{"compound": "In-Ga-Zn oxide (amorphous, 2:1:1 metal atomic ratio)", "system": "O atom (bonded to 2 In and 1 Ga at 1.80 to 2.31 Å), quenched, defect-free, sample ID 6", "method": "HSE06 on r²SCAN geometries", "remark": "such values missed their lab check; a learned potential made the glass", "¹⁷O quadrupole coupling constant (C_Q) [MHz]": 5.08}
{"compound": "HNMe2 adsorbed on Si(100)-(2×1), with one NH2 and one H on each dimer, and every NH2 on the same side of the row", "system": "undissociated, 0.85 molecules/nm²", "method": "rev-vdW-DF2//r²SCAN+rVV10", "remark": "not checked against measurements", "adsorbate binding energy Eb (more negative = stronger binding) [eV]": -0.50}
{"compound": "single Al atom on suspended single-layer GaSe with one V_Se in the top face", "method": "r²SCAN+rVV10", "remark": "this method missed its lab check; may not be converged", "saddle-point energy for permeation relative to the free atom [eV]": -0.43, "formation energy of the pass-through transition state, referenced to bulk Al [eV]": 3.30, "energy at the through-sheet saddle point with respect to an adatom on the defect-free sheet [eV]": 0.36}
{"compound": "Si nitride Si-N scission by HF (Si(NHSiH₃)(NH₂)₂-NH₂ cluster, aqueous phase)", "system": "3 additional explicit water molecules, 1 M etchant, associative pathway, not the lowest path found", "method": "LC-ωPBE-D3(BJ)/SMD//B3LYP-D4", "remark": "this method missed its lab check; ωB97M-V's Si-N barriers are far below those from measured etch rates", "effective activation Gibbs energy at 25 °C (maximum rise above the lowest preceding minimum, reactants included) [kJ/mol]": 28.9}
{"compound": "Al self-adatom on Al(111) with 25 at.% Si in the outermost layer", "method": "transition-state theory on PBEsol with r²SCAN+rVV10's prefactor", "remark": "not checked against measurements; the added element's arrangement is assumed", "hopping rate per path in the easiest direction at 25 °C [s⁻¹]": 2.3e+07, "hopping rate per path in the easiest direction at 100 °C [s⁻¹]": 2.5e+08, "hopping rate per path in the easiest direction at 250 °C [s⁻¹]": 3.9e+09, "hopping rate per path in the easiest direction at 400 °C [s⁻¹]": 1.8e+10}
{"compound": "gaseous GeCl4(NMe3)", "system": "name: tetrachloro(trimethylamine)germanium", "method": "ωB97M-V//ωB97X-D3(BJ)", "change in cation energy upon optimization from the neutral structure to loosely bound fragments [eV]": -2.68, "E_anion(relaxed, weakly bound fragments) − E_anion(neutral geometry) [eV]": -1.20}
{"compound": "rutile (100) TiO₂/ZrO₂ SL", "system": "3 and 1 cation planes in turn, stress-free, space group P2, the ideal rutile cell's axes, single domain at 0 K and fixed strain", "method": "PBEsol", "remark": "the same calculation in r2SCAN+rVV10 missed its lab check; the cell is polar, so this may be a frozen ferroelectric's response; undoped rutile TiO2 comes out much too soft", "Tr(ε_static)/3": 71.6, "static permittivity ε⊥ perpendicular to the layers": 71.4, "a-axis static dielectric constant": 71.4, "static εr along b": 78.2, "total (ionic + electronic) dielectric constant in the c direction": 65.2}
{"compound": "tetragonal niobium trialuminide", "space_group": "I4/mmm", "system": "random distribution of niobium vacancies, DO22 structure, 12.0 defects/100 lattice sites = 48% of Nb positions", "method": "r²SCAN on PBEsol geometries", "remark": "a cell changed shape, which a film might not allow", "estimated relative weight of Al states in the Fermi-level PDOS [%]": 40, "estimated relative weight of Nb states in the Fermi-level PDOS [%]": 60}
{"compound": "amorphous InGaZnO4 of low density (5.24 g/cm³)", "system": "O atom (neighbours Ga at 1.82 Å (which has 4 O), Ga at 1.87 Å (3 O), In at 2.24 Å (6 O); 3.09 Å from the defect) at an O vacancy (charge +1; the missing O was bonded to 2 Ga and 1 Zn; nearest metals Zn at 1.8 Å, Ga at 1.8 Å, Ga at 2.8 Å, Ga at 3.7 Å and In at 3.9 Å)", "method": "LAK on r²SCAN geometries", "remark": "not checked against measurements; a learned potential made the glass; this form is never the stable one in HSE06", "¹⁷O a_iso [MHz]": -50.9, "smallest-magnitude principal value of the ¹⁷O hyperfine tensor [MHz]": -39.8, "¹⁷O hyperfine tensor eigenvalue of second-largest magnitude [MHz]": -39.9, "¹⁷O hyperfine coupling Azz (largest-magnitude principal value) [MHz]": -73.1}
{"compound": "gas-phase proton-transfer reaction SiH₂Cl₂ + CH₃CH(CH₃)OH → SiH₂ClOCH(CH₃)₂ + HCl", "method": "ωB97X-D3(BJ)", "reaction entropy ΔSr (298 K, 1 bar) [J/(mol K)]": -23.2, "vibrational zero-point term in ΔrH [kJ/mol]": -9.4}
{"compound": "PH₃/θ-TaN(0001), bare Ta termination", "system": "coverage 1.12 per nm², reacted: split into PH (on Ta) and 2 × H (on Ta), 2 P-H bonds opened", "method": "RPBE", "remark": "the same calculation in r2SCAN+rVV10 missed its lab check; the surface is metastable, as it has a lower form; other products may be lower", "E_ads for reactive adsorption from the gas phase (negative if exothermic) [eV]": -4.59}
{"compound": "an isolated pair of neutral Ni and Tl atoms", "system": "lowest electronic state found, head-on collision, by centre-of-mass energy", "method": "scalar-relativistic CCSD(T)", "remark": "not checked against measurements; lacks spin-orbit coupling, which matters here", "minimum interatomic separation R_min in a collision at 1 eV [angstrom]": 1.946, "minimum interatomic separation R_min in a collision at 3 eV [angstrom]": 1.830, "minimum interatomic separation R_min in a collision at 10 eV [angstrom]": 1.630, "minimum interatomic separation R_min in a collision at 100 eV [angstrom]": 1.141}
{"compound": "Ce-doped polar orthorhombic ZrO₂ (Pca2₁) with Ce on 12.5% of cation sites", "system": "one Zr₂₈Ce₄O₆₄ quasi-random supercell as a single-domain (111) film, equibiaxial strain of +2%, Voigt axes set with 1 on the long axis and 3 on the polarization vector counted from the fluorite structure", "method": "LDA", "remark": "not checked against measurements", "C11 [GPa]": 323, "C22 [GPa]": 373, "C33 [GPa]": 370, "C23 [GPa]": 131, "C13 [GPa]": 110, "C12 [GPa]": 130}
{"compound": "gas-phase oxidative addition Rh(MeCp) + NH3 → RhH(MeCp)(NH2)", "method": "r²SCAN-D4//ωB97X-D3(BJ)", "remark": "the same calculation in ωB97M-V missed its lab check on activation energies", "activation enthalpy at 298 K relative to the separated reactants on the singlet surface [kJ/mol]": -19.3}
{"compound": "an isolated pair of neutral Rb and Ag atoms", "system": "lowest electronic state found, relative to the separate atoms", "method": "scalar-relativistic r²SCAN", "remark": "not checked against measurements", "interatomic potential at 0.3 Å [eV]": 10406.4, "interatomic potential at 0.35 Å [eV]": 7067.1, "interatomic potential at 0.4 Å [eV]": 5014.3, "interatomic potential at 0.45 Å [eV]": 3527.0, "interatomic potential at 0.5 Å [eV]": 2543.8, "interatomic potential at 0.6 Å [eV]": 1437.2}
{"compound": "gold grain-boundary diffusion along the CSL Σ5 (210)[001] symmetric tilt boundary in face-centred cubic copper", "method": "PBEsol", "remark": "the same calculation in r2SCAN missed its lab check", "Q along [001] (formation + migration) [eV]": 1.34, "Q along [12̄0] (formation + migration) [eV]": 1.34, "minimum activation energy over directions, referenced to bulk diffusion [eV]": -0.59, "effective boundary activation energy with segregation, Qgb + E_seg, minus the bulk activation energy (lowest-Q direction) [eV]": -1.17}
{"compound": "oxygen vacancy with incorporated sulfur near the interface between amorphous HfO₂ and the amorphous InGaZnO₄ beneath it", "system": "in the amorphous InGaZnO₄, 0.8 Å away from interface 1", "method": "HSE06", "remark": "one site in one model; a nearby site is lower; a lower state of another sort isn't counted; includes a wider rearrangement of the stack; a lower structure may be missing; the passivant doesn't stay bonded at the defect; not checked against measurements", "passivation reaction energy (negative if exothermic) exchanging atoms with orthorhombic S8 (Fermi level at mid-gap of amorphous InGaZnO4) [eV]": -1.62, "passivation energy by reaction with H₂S and release of H₂, negative if exothermic, Fermi level at midgap of amorphous InGaZnO₄ [eV]": -1.20}
{"compound": "aluminum antimonide", "system": "Ta_Al center", "method": "r²SCAN+rVV10", "nearest-neighbour Ta–Sb distance, charge state +2 [angstrom]": 2.70, "Ta off-site displacement, q = +2 [angstrom]": 0.10, "nearest-neighbour Ta–Sb distance, charge state +1 [angstrom]": 2.72, "Ta off-site displacement, q = +1 [angstrom]": 0.10, "nearest-neighbour Ta–Sb distance, charge state 0 [angstrom]": 2.73, "Ta off-site displacement, q = 0 [angstrom]": 0.05}
{"compound": "breaking of the silicon-silicon bond in Si(SiH₃)(OH)₂-SiH₃ (a molecular model of silicon) by HCl under aqueous conditions", "system": "3 additional explicit water molecules, 1 M preassociated etchant, direct pathway without adduct formation", "method": "r²SCAN-D4/SMD//B3LYP-D4", "remark": "this method missed its lab check", "free energy of the pre-reaction complex with respect to the isolated reactants at 25 °C [kJ/mol]": 6.4, "ΔGTS vs. isolated reactants (Si–Cl formation + Si–Si scission + 3 H transfers, T = 25 °C) [kJ/mol]": 110.4, "Gibbs free energy of the product complex relative to the separated reactants at 25 °C [kJ/mol]": -64.9}
{"compound": "ZrO₂:Bi (Pca2₁, 18.8% cation-site substitution, 4.69% of O sites vacant for charge balance)", "system": "σ = 0, single SQS configuration, Zr₂₆Bi₆O₆₁", "method": "LDA", "remark": "not checked against measurements; a more distorted form of the stress-free polar phase is lower", "average high-frequency dielectric constant ε∞": 5.80}
{"compound": "loss of one H atom from adsorbed CH₃C(CH₃)C(CH₃)CH₃ to the Ru(101̄1) surface, leaving CH₃C(CH₂)C(CH₃)CH₃* and H*", "method": "r²SCAN+rVV10//rev-vdW-DF2", "remark": "not checked against measurements", "surface reaction energy ΔE, each adsorbate in its own cell [eV]": -0.69}
{"compound": "potassium–tungsten neutral-atom pair in isolation", "system": "lowest electronic state found, head-on collision, vs. center-of-mass energy", "method": "scalar-relativistic PBE0", "remark": "not checked against measurements; lacks spin-orbit coupling, which matters here", "minimum interatomic separation R_min in a collision at 1 eV [angstrom]": 2.227, "minimum interatomic separation R_min in a collision at 3 eV [angstrom]": 1.981, "minimum interatomic separation R_min in a collision at 10 eV [angstrom]": 1.664, "minimum interatomic separation R_min in a collision at 30 eV [angstrom]": 1.383, "minimum interatomic separation R_min in a collision at 100 eV [angstrom]": 1.085}
{"compound": "ferroelectric orthorhombic hafnia", "system": "V_O center, O site with 4 Hf ligands, mean bond length 2.18 Å, net spin moment 1 μB when the charge is +1 and 0 μB when it is 0, metastable geometry at charge +1", "method": "DD-r²SCAN", "donor level (0/+) above Ev [eV]": 4.33, "donor level (0/+) below Ec [eV]": 2.55}
{"compound": "hydroxylated monoclinic ZrO2(-111), with 4.5 bridging OH per nm²", "system": "tetrakis(dimethylamido)zirconium adsorbed on a full inhibitor layer of acetic acid (bound by AcOH + OH* → C2H3O2* + H2O; 4.5 per nm²), less one molecule per cell,, 1.33 nm² cell", "method": "transition-state theory on HSE06-D3(BJ)//r²SCAN+rVV10", "remark": "not checked against measurements; with estimated vibrations", "activation energy of non-dissociative desorption at 250 °C (Arrhenius) [eV]": 1.09, "log10 of the rate coefficient for molecular desorption in s⁻¹ at 150 °C": 9.3, "log10 of the rate coefficient for molecular desorption in s⁻¹ at 250 °C": 11.8}